First-principles data

crystal, space group, system, theory, result
KFe2IO6, R3, -, HSE06, net magnetization 0.00 Bohr magnetons per atom
Zn2Hg4Se5Te, P3m1, (10-10)-plane biaxial strain: +3%, r2SCAN+SOC, calculated bandgap 0.00 eV